Simulation summary

reaction Mo(N(CH3)2)4* + H* → Mo(N(CH3)2)3* + HN(CH3)2* on Mo(110) precovered with 4.6 H per nm², surface cell area 1.75 nm² / r2SCAN+rVV10//rev-vdW-DF2 (remark: the same calculation in rev-vdW-DF2 missed its lab check on clean surfaces' barriers; the clean surface's cell may differ in width) / change in transition-state energy from the clean surface, with both energies relative to the gas: 0.03 eV
amorphous oxide of In and Ga in the atomic ratio 1:2, O atom (of a hydroxyl; neighbours Ga at 1.92 Å (which has 5 O), In at 2.27 Å (6 O); H at 0.978 Å; 0.98 Å from the defect) at interstitial H (charge -1; as a hydroxyl; nearest metals Ga at 2.3 Å, Ga at 2.6 Å, Ga at 2.7 Å, In at 2.8 Å and Ga at 3.1 Å) / LAK ΔSCF on r2SCAN geometries (remark: a learned potential made the glass; metals trap two of the electrons, and in HSE06 such forms are almost never as stable as charge +1; includes a lasting rearrangement of the glass; without the cell's charged background, about 0.2 eV higher per unit of positive charge) / O 1s core-level shift (CLS) from the mean O binding energy in the pristine film: 0.71 eV
otherwise hydrogen-covered (000-1) face of 4H-SiC with bilayer steps, reaction GeH4(g) → GeH3* + H* (dissociative adsorption; GeH3 goes to the C atom and H to the Si atom) at an atom of a step's edge and a top atom bonded to it (bare Si and bare C), 2.62 nm² surface cell / transition-state theory on ωB97M-V//r2SCAN+rVV10 (remark: r2SCAN+rVV10 missed its lab check on barriers) / lg(r/s⁻¹) per free surface site, gas → TS, 1 Torr, 1100 °C: 2.4 / lg(r/s⁻¹) per free surface site, gas → TS, 1 Torr, 1350 °C: 2.6 / lg(r/s⁻¹) per free surface site, gas → TS, 1 Torr, 1600 °C: 2.7 / log10 k (s⁻¹) for barrier crossing from the adsorbed state, 1100 °C: 10.2
aqueous cleavage of the Si-O bond of SiF2-O in the ring SiF2O(SiH2O)2 (a cluster model of strained SiO2) by water (helped by H3PO4), with 3 extra explicit water molecules and 1 M etchant, via an associative route / LC-ωPBE-D3(BJ)/SMD//B3LYP-D4 (remark: this method missed its lab check) / ΔG of the reactant complex vs. separated reactants (25 °C): 19.1 kJ mol⁻¹ / activation free energy from the separated reactants to the first transition state (Si–O bond formation) at 25 °C: 50.8 kJ mol⁻¹ / free energy of intermediate 1 (adduct) at 25 °C with respect to the separated reactants: 30.3 kJ mol⁻¹ / ΔG of the second intermediate vs. separated reactants (adduct, 25 °C): 38.5 kJ mol⁻¹ / G(product complex) − G(separated reactants) at 25 °C: 8.1 kJ mol⁻¹
β-Ga₂O₃, C replacing Ga (CGa), tetrahedral Ga site, +1 charge state, off-center C, free-carrier scattering neglected, defect concentration 1 × 10²⁰ cm⁻³ / r2SCAN + T-matrix and Boltzmann transport (remark: this method missed its lab check on dopants that give free carriers; the longest shear waves are probably too slow) / average phonon-defect relaxation rate 1/τ at 1 THz, mass mismatch only: 0.052 ns⁻¹
hydroxylated monoclinic ZrO2(-111), with 4.5 bridging OH per nm², reaction C2H5O* → C2H4 + O* + H* at a full inhibitor layer of ethanol (bound by EtOH + OH* → C2H5O* + H2O; 4.5 per nm²), 1.33 nm² cell / transition-state theory on ωB97M-V//r2SCAN+rVV10 (remark: r2SCAN+rVV10 missed its lab check on layers' densities and losses) / Arrhenius activation energy in the forward direction at 250 °C: 1.73 eV / log10 of the first-order rate constant of the forward reaction in s⁻¹ at 250 °C: -3.8 / base-10 logarithm of the reverse rate coefficient in s⁻¹ at 250 °C: 3.6 / E_A (Arrhenius) for volatile product desorption at 250 °C: 0.31 eV / 250 °C desorption rate constant of the gaseous product, as log10(k/s⁻¹): 12.6
process TaO₂Br(g) + e⁻ → TaO₂(g) + Br⁺(g) + 2e⁻ / PBE0-D3(BJ)//ωB97X-D3(BJ) (remark: not checked against measurements) / 0 K thermochemical threshold energy: 15.64 eV
vacant O site in amorphous Ga–Zn oxide (Ga:Zn = 1:5), sample #7, 150 atoms / r2SCAN + transition-state theory (remark: a learned potential made the glass; not checked against measurements; corrected for the glass's own relaxation) / log₁₀(D / cm² s⁻¹) at 100 °C for E_F = E_CBM, including trapping at q = 0: -19.3 / log₁₀(D / cm² s⁻¹) at 200 °C for E_F = E_CBM, including trapping at q = 0: -15.6 / log₁₀(D / cm² s⁻¹) at 300 °C for E_F = E_CBM, including trapping at q = 0: -13.1 / log₁₀(D / cm² s⁻¹) at 400 °C for E_F = E_CBM, including trapping at q = 0: -11.3
octafluorocyclobutane adsorbed on α-cristobalite SiO2(101) with 2.4 OSiMe3 and 2.4 OH per nm², molecularly adsorbed at 0.61 per nm² / r2SCAN+rVV10 (remark: distant slab atoms move, so it may depend on the cell's size; one of several forms of this termination) / sum of the net atomic Bader charges over the adsorbate: -0.05 e / adsorbate-induced shift of the vacuum level: 0.12 eV
bare Si(100) in the p(2×2) buckled-dimer reconstruction, surface Si atom (bonded to 3 Si, and to N of the adsorbate; 0.4 Å below the adsorbate-free surface's top heavy atom) beside intact adsorbed HNEtMe, adsorbed at a surface density of 0.85 × 10¹⁴ per cm² / PBEsol ΔSCF on r2SCAN+rVV10 geometries / Si 2p3/2 core ionization energy (relative to the vacuum level of the surface with no adsorbate, calibrated using one experimental peak): 104.99 eV / Si 2p3/2 core-level shift with respect to the substrate line: 0.65 eV
HfZrO4 (Pc), Mg on Hf's site, polar orthorhombic phase, Hf and Zr in alternate (001) planes, charge -1, spin 1/2, about C1 symmetry, nucleus: Mg with 6 O at 2.10 to 2.21 Å, part of the defect, 2.11 Å from the atom with the most spin / DD-PBE0 on HSE06 geometries / e²qQ/h for ²⁵Mg: 4.72 MHz / Voronoi spin population of the atom: -0.004 electrons
aqueous conversion of [WO2F2(OH)(H2O)]⁻ (distorted octahedral, singlet) to [WO2F2(OH)]⁻ (trigonal bipyramidal, singlet), water in the balanced reaction taken as liquid / PBE0-D3(BJ)/SMD//B3LYP-D4 with no outer waters (remark: not checked against measurements) / standard Gibbs energy change (ΔG°, 25 °C): -1.5 kJ mol⁻¹
gaseous GeCl4(CO) / PBE0-D3(BJ) / electric dipole moment: 0.29 D / highest occupied molecular orbital eigenvalue, ε_HOMO: -9.61 eV / calculated E_LUMO − E_HOMO: 7.13 eV / E_ZPE: 29.7 kJ mol⁻¹ / standard molar entropy S°_m(298 K): 465 J/(mol K) / harmonic frequency of the strongest IR band: 455 cm^-1
Nb3Be2 (P4/mbm) / r2SCAN + SOC + Boltzmann transport (remark: the same calculation in r2SCAN missed its lab check; the mean free path is too short for Boltzmann transport to be reliable) / ρ_ph along the a axis at 673 K: 119 micro-ohm cm / electron-phonon resistivity at 673 K along [001]: 68.1 micro-ohm cm / directionally averaged electron-phonon resistivity at 673 K: 95.3 micro-ohm cm
gas-phase reaction Si(tBu)Cl3 → SiHCl3 + Me2C=CH2 / transition-state theory on ωB97M(2)//PBE0-D3(BJ) (remark: not checked against measurements) / log10(k∞/s⁻¹) at 200 °C: -25.2 / log10(k∞/s⁻¹) at 300 °C: -18.5 / log10(k∞/s⁻¹) at 400 °C: -13.8
OH adsorbed on the Co/Si termination of CoSi₂(110) / r2SCAN+rVV10//rev-vdW-DF2 (remark: the same calculation in rev-vdW-DF2 missed its lab check) / ΔE_form (ref. H₂O(g) and H₂(g)): -1.13 eV